formula; space group; system; theory; remark; total energy referenced to the ferromagnetically initialised calculation [meV per V atom]
HfNbV2O8; C2/m; no spin; PBEsol; doubtful: it includes the strain energy of another functional's geometry; 295.5
VNbO4; I-4m2, no. 119; AFM, alternating (001) planes; PBE+rVV10L; doubtful: it includes the strain energy of another functional's geometry; 10.80
InVTe4; P-6m2, no. 187; spin-paired calculation; PBE+D3(BJ); -; 29.35
tetragonal PbVO3; -; spin-paired calculation; PBE+D3(BJ); doubtful; -86.61
α-VSO5; -; spin-paired calculation; PBEsol; -; 353.1
spinel Mg2VO4; -; spin-paired calculation; LDA; doubtful: it includes the strain energy of another functional's geometry; 215.9